Simulation summary

* Cd2PI (R3m, no. 160): HSEsol theoretical largest gap near EF 0.834 eV, theoretical HOMO-LUMO gap 0.834 eV
* CaCd3C4O12 (P-1, no. 2): r²SCAN heat of formation -1.73 eV per atom
* YNi2Si2 (I4/mmm), (100) surface, 5.9 Å film: GGA-PBE density of states within about 0.2 eV of the Fermi energy 0.596 states/eV per atom
* Ti2CO2 (I-4m2): DFT-LDA theoretical band gap 0.79 eV
* sphalerite-type CdSe: r²SCAN theoretical largest gap near EF 1.025 eV, theoretical HOMO-LUMO gap 1.025 eV [experiment: band gap = 1.71 eV (zinc blende)]
* MgZn2S3 (Cm, no. 8), (010) surface plane, slab thickness = 5.7 Å: HSE06@PBE theoretical band gap 3.81 eV
* MgCdS2 (P3m1, no. 156), (11-20) surface plane, slab thickness = 4.1 Å: PBE+D3(BJ) ionization potential 6.44 eV
* α-V2O5, (010) surface plane, slab thickness = 5.8 Å: DFT-LDA ionization potential 6.93 eV